First-principles data

| Crystal | Symmetry | Method | Quadrupole coupling size (Cr) [MHz] | Highest NQR line (Cr) [MHz] | Field gradient Vzz (Hf) [×10²¹ V/m²] | Field gradient's asymmetry (Hf) | Quadrupole coupling size (Hf) [MHz] | Highest NQR line (Hf) [MHz] |
|---|---|---|---|---|---|---|---|---|
| CuCrHfSe4 | Imma, #74 | r2SCAN | 3.77 | 2.06 | 4.44 | 0.13 | 362 | 77.4 |